crystal; functional; remark; result
W monomer on a pseudomorphic Ta monolayer supported on W(110); r²SCAN+rVV10; the added element's arrangement is assumed; "d(ad–Ta), shortest, most stable site 2.51 Å; height h at the preferred adsorption site, above the top atom of the clean surface 1.87 Å; net atomic charge from Bader analysis at the most stable site -0.61 e; magnitude of the Hirshfeld atomic spin population N↑ − N↓ of the adatom at the minimum-energy site 0.00 μ_B"
a single Ru adatom on Ta(110) with Cu in a quarter of its top layer; r²SCAN+rVV10; the added element's arrangement is assumed; "shortest interatomic distance to Ta at the top of the lowest hopping barrier 2.33 Å; adatom z coordinate at the saddle point of the easiest hop, with the clean surface's topmost atom at z = 0 1.74 Å; Bader charge at the saddle point for the most favorable hop -0.78 e; adatom local spin magnetic moment, magnitude, by Hirshfeld analysis at the saddle of the minimum-barrier hop 0.00 μ_B"
single W atom adsorbed on the bare Ta-terminated θ-TaN(0001) surface; rev-vdW-DF2; -; "d(ad–Ta), shortest, most stable site 2.57 Å; height h at the preferred adsorption site, above the top atom of the clean surface 1.90 Å; net atomic charge from Bader analysis at the most stable site -0.58 e; magnitude of the Hirshfeld atomic spin population N↑ − N↓ of the adatom at the minimum-energy site 0.00 μ_B"
Mo monomer on a pseudomorphic Ta monolayer supported on Mo(110); r²SCAN+rVV10; the added element's arrangement is assumed; "d(ad–Ta), shortest, most stable site 2.50 Å; height h at the preferred adsorption site, above the top atom of the clean surface 1.87 Å; net atomic charge from Bader analysis at the most stable site -0.44 e; magnitude of the Hirshfeld atomic spin population N↑ − N↓ of the adatom at the minimum-energy site 0.00 μ_B"
single Rh adatom at a B-type step on Rh(111) with 50% Ta in the edge row, at every other site; PBEsol; the added element's arrangement is assumed; "distance to the nearest Ta atom at the step's foot 2.45 Å; AIM atomic charge at the step's foot -0.27 e; absolute Hirshfeld spin magnetic moment at the base of the step 0.00 μ_B"